Simulation summary

chromium tungsten molybdenum nitride (Cr₂WMoN₄) (Pmm2, no. 25)
functional: WC
density of states N(E) averaged over approximately E_F ± 0.2 eV: 0.645 states/eV per atom
spin polarisation in the vicinity of the Fermi level: 11.22 %
maximum local spin moment: 0.845 μ_B

gold arsenide (AuAs₃) (P4/mmm, no. 123)
functional: DFT (PBE)
remark: doubtful
density of states N(E) averaged over approximately E_F ± 0.2 eV: 0.433 states/eV per atom
mean magnitude of the group velocity on the Fermi surface: 11.11 10⁵ m/s

TaWCr2P4 (Amm2), at 6 GPa
functional: DFT (PBEsol)
density of states N(E) averaged over approximately E_F ± 0.2 eV: 0.439 states/eV per atom

chromium manganese selenide (Cr₃MnSe₄) (P2/m, no. 10)
functional: DFT (PBEsol)
remark: not the ground state
density of states N(E) averaged over approximately E_F ± 0.2 eV: 0.597 states/eV per atom
spin polarisation in the vicinity of the Fermi level: 19.90 %
maximum local spin moment: 3.708 μ_B

indium gold antimonide (InAu₂Sb₃) (P3m1, no. 156)
functional: rev-vdW-DF2
density of states N(E) averaged over approximately E_F ± 0.2 eV: 0.548 states/eV per atom

MnP-type nickel monosilicide (Pnma, no. 62), at a pressure of 1.5 GPa
functional: WC
density of states N(E) averaged over approximately E_F ± 0.2 eV: 0.253 states/eV per atom

HfNbN2 (P-6m2)
functional: revPBE
density of states N(E) averaged over approximately E_F ± 0.2 eV: 0.348 states/eV per atom
mean magnitude of the group velocity on the Fermi surface: 4.557 10⁵ m/s

AgCuPdSn intermetallic (F4̄3m, no. 216), in the unit cell of AgCuNiSn
functional: DFT (PBEsol)
density of states N(E) averaged over approximately E_F ± 0.2 eV: 0.295 states/eV per atom
mean magnitude of the group velocity on the Fermi surface: 11.12 10⁵ m/s